Computed values

crystal; space group; system; method; remark; result
BaAuIn2Ge; I4mm; (100) surface, 9.3 Å film; HSEsol; -; N(E) within ~0.2 eV of EF 0.568 states/eV per atom
MoPAs; C2/m; -; PET-OMat-S (machine-learned potential); without LO-TO splitting; maximum zone-center phonon frequency (no LO-TO splitting) 403 cm-1